Calculated properties

formula, case, method, remark, result
"free-standing ZrO₂ slab (parent phase: polar orthorhombic Pca21, orientation: (110), cation layers: 8)", "c-axis polarization, 4 H₂O added to each side of the slab, in-plane cell area 37 Å²", one-shot HSE06 on r2SCAN+rVV10 orbitals and geometries, not checked against measurements, energy with respect to the bulk monoclinic (P21/c) phase and isolated H₂O at 0 K -78.0 meV per cation; bulk energy of the parent phase with respect to monoclinic P21/c bulk 62.4 meV per cation
a free-standing (-111) film of 5 cation layers cut from monoclinic (P21/c) Hf0.5Zr0.5O2, "Hf and Zr in alternate planes, with 1 H2O taken up on each face per 44 Å² cell", PBEsol on r2SCAN+rVV10 geometries, not checked against measurements, energy with respect to the bulk monoclinic (P21/c) phase and isolated H₂O at 0 K 167.1 meV per cation
"free-standing HfO₂ slab (parent phase: polar orthorhombic Pca21, orientation: (100), cation layers: 8)", "c-axis polarization, 2 H₂O added to each side of the slab, in-plane cell area 25 Å²", one-shot HSE06 on r2SCAN+rVV10 orbitals and geometries, not checked against measurements, energy with respect to the bulk monoclinic (P21/c) phase and isolated H₂O at 0 K 76.7 meV per cation; bulk energy of the parent phase with respect to monoclinic P21/c bulk 71.9 meV per cation